{"formula": "α-Al2O3", "sg": "R-3c", "case": "complex formed by Ca substituting for Al and Zr substituting for Al (Ca(Al)–Zr(Al)), in its lowest form at each charge", "xc": "hybrid DFT (HSE06)", "remark": "the supercell may bias an open shell's anisotropy; not checked against measurements", "strain derivative of the defect formation energy, dE_f/dε, for biaxial tension in the (001) plane, q = -1, EF at the VBM [meV/%]": -865, "dE_f/dε (uniaxial stress ∥ [100], tensile ε > 0, q = -1, EF = E_VBM) [meV/%]": -303}